Calculated properties

Calculations on an N atom (in C5H15N2Si; bonded to 2 C and Si) of the adsorbed product of the step O-H* + SiMe2(NMe2)2 → O-SiMe(NMe2)2* + CH4 on amorphous SiO₂ with a surface OH density of 4.1 nm⁻² (coverage 0.69 per nm²) with PBEsol ΔSCF on r²SCAN+rVV10 geometries (remark: its lab check passed, but had no case like this; one small patch, and a learned potential made the glass; the surface is metastable, as it has a lower form; the product may have lower forms) yield a core-level N 1s binding energy (from the vacuum level of the adsorbate-free surface, calibrated to one measured line) of 404.03 eV. Calculations on a vacancy of As next to interstitial H in CuAu-I ordered InGaAs2 (P-4m2) (In and Ga in alternate (001) planes (the real alloy is mostly random), charge +2, atom: As with 2 Ga at 2.49 Å and 2 In at 2.66 to 2.68 Å, 4.0 Å from the defect) with HSE06 ΔSCF on r²SCAN geometries (remark: such values missed their lab check; one k-point can split like atoms by about 0.3 eV) yield a core-level As 3d binding-energy shift (relative to the perfect crystal) of 0.55 eV.